First-principles data

1. Ta/W(110) (single adatom, 3% biaxial compression): r2SCAN+rVV10 nearest-neighbor W distance at the saddle point of the minimum-barrier hop 2.47 Å, h$_{TS}$ of the easiest hop (zero at the clean surface's outermost atom) 2.00 Å, Bader charge at the saddle point for the most favorable hop 0.37 e, magnitude of the Hirshfeld atomic spin population N↑ − N↓ of the adatom at the easiest hop's saddle point 0.00 μB